Calculated properties

Mg4STe3 [Cm] ((001) in-plane biaxial strain of -1%) was studied in rMS-RPBEl, where its volume per atom equals 31.4 Å³ per atom.
Cd4SSe2Te [R3m] was studied in GGA-PBEsol, where its volume per atom equals 28.6 Å³ per atom.